{"formula": "NiGaF6", "sg": "R-3", "case": "spins alternating (10-11) planes", "xc": "DFT (PBEsol)", "density [g/cm³]": 4.511, "mean distance to the nearest neighbour [Å]": 1.846}
{"formula": "C2ZnN2Se2", "sg": "P21/c", "xc": "r²SCAN+D3(BJ)", "density [g/cm³]": 3.397, "mean distance to the nearest neighbour [Å]": 1.459, "lattice constant a [Å]": 5.482, "lattice constant b [Å]": 3.904, "lattice constant c [Å]": 12.60, "β of the conventional cell [°]": 92.89}
{"formula": "Co4CP", "sg": "Fddd", "xc": "DFT (PBEsol)", "density [g/cm³]": 7.801, "mean distance to the nearest neighbour [Å]": 1.946, "lattice constant a [Å]": 6.543, "lattice constant b [Å]": 7.368, "lattice constant c [Å]": 9.846, "mean distance from the P site to its 6 nearest neighbours [Å]": 2.182}
{"formula": "Sr2CoAuIn4", "sg": "Amm2", "xc": "DFT (r2SCAN)", "density [g/cm³]": 7.454, "mean distance to the nearest neighbour [Å]": 2.819, "lattice constant b [Å]": 4.427, "mean distance from the Co site to its 9 nearest neighbours [Å]": 2.906}